Within HSE06, a vacancy of N next to interstitial H in β-Si3N4 [P63/m] (charge +1, spin 1/2, on the N site with 3 Si at a mean 1.73 Å, about Cs symmetry, nucleus: Si with 3 N at 1.69 to 1.71 Å, 3.1 Å from the atom with the most spin) (remark: this charge is never the stable one; the isotropic part lacks core polarization) is found to have a smallest-magnitude principal value of the ²⁹Si hyperfine tensor of -194 MHz, a median-magnitude eigenvalue of A(²⁹Si) of -196 MHz and a ²⁹Si A-tensor eigenvalue of greatest magnitude of -253 MHz.

Cl on C's site next to a vacancy of C in 4H-SiC [P63mc] (4H polytype, charge +2, spin 1/2, on the quasi-cubic site of C and the quasi-cubic site of C, about C1 symmetry, nucleus: Si with 3 C at 1.87 to 1.91 Å and 1 Si at 2.62 Å, 3.2 Å from the atom with the most spin) was studied in HSE06 (remark: the isotropic part lacks core polarization), where its smallest-magnitude principal value of the ²⁹Si hyperfine tensor equals -177 MHz, its median-magnitude eigenvalue of A(²⁹Si) equals -179 MHz and its ²⁹Si A-tensor eigenvalue of greatest magnitude equals -253 MHz.

Within HSE06, the Nbᵢ defect in Si (charge +2, spin 3/2, about Td symmetry, nucleus: Si with 4 Si at 2.35 to 2.36 Å, 6.1 Å from the atom with the most spin, mean of 24 alike) (remark: sensitive to the k-mesh; the isotropic part lacks core polarization) is found to have a smallest-magnitude principal value of the ²⁹Si hyperfine tensor of -1.16 MHz, a median-magnitude eigenvalue of A(²⁹Si) of -1.26 MHz and a ²⁹Si A-tensor eigenvalue of greatest magnitude of -2.03 MHz.